{"formula": "InGaZnO4 with an amorphous structure", "case": "O atom (bonded to 1 In, 1 Ga and 2 Zn; 3.03 Å from the defect) at an O vacancy (charge 0; the missing O was bonded to 1 In and 3 Zn; nearest metals Zn at 1.6 Å, Zn at 1.8 Å, In at 1.9 Å, Zn at 2.5 Å and Ga at 3.3 Å)", "xc": "LAK on r²SCAN geometries", "remark": "such values missed their lab check; a learned potential made the glass", "¹⁷O C_Q [MHz]": 3.03}